First-principles data

SrCa2O3 [P-3m1, trigonal]; MACE-MPA-0+D3(BJ) (machine-learned potential) (remark: without LO-TO splitting); highest zone-center phonon: 493 cm-1
Zr2Zn3Si [Pmm2, orthorhombic], on the lattice of Zr2Zn3Ga; SevenNet-0 (machine-learned potential) (remark: without LO-TO splitting); highest zone-center phonon: 337 cm-1
LaCuZn2 [R3m]; r²SCAN; resistivity times mean free path, ρλ (in the basal plane): 12.47 10⁻¹⁶ Ω m²; resistivity times mean free path, ρλ (along c): 18.67 10⁻¹⁶ Ω m²
FeRu2Al [R-3m, rhombohedral]; PBEsol; formation energy: -0.27 eV/atom